With DFT-PBE, we obtain for ordered Hf0.5Zr0.5O2 [I41/a] (shear strain of +4.5% between the [110] and [001] directions) an average nearest-neighbor distance of 2.063 angstrom, a shortest Hf–neighbor distance in the first coordination shell of 2.076 angstrom and a distance from Hf to its farthest first-shell neighbor of 2.098 angstrom.

With DFT-PBEsol, we obtain for SrPbSn2Se6 [P4/mmm] (on the lattice of BaPbSn2Se6) an average nearest-neighbor distance of 2.824 angstrom and an average Sr-site bond length (20 nearest neighbors) of 4.186 angstrom.

With DFT-PBEsol, we obtain for Mg2PBr [P-6m2] (shear strain of +1.5% between the [1-100] and [11-20] directions) an average nearest-neighbor distance of 2.641 angstrom, a shortest Mg–neighbor distance in the first coordination shell of 2.638 angstrom and a distance from Mg to its farthest first-shell neighbor of 2.665 angstrom.

Calculations on scandium aluminum oxide (Sc3AlO6) [Cm] (fixed Ga3AlO6 cell) with DFT-PBE yield an average nearest-neighbor distance of 1.954 angstrom and a mean first-shell distance ⟨R⟩ for the Sc site of 2.120 angstrom.